Ba2GaGe3 in Fmmm; r2SCAN meta-GGA; real part of the relative permittivity at 633 nm 6.5; imaginary part of the dielectric function at 633 nm 10
gallium (Ga) in C2/m; r2SCAN meta-GGA; real part of the relative permittivity at 633 nm -42; imaginary part of the dielectric function at 633 nm 40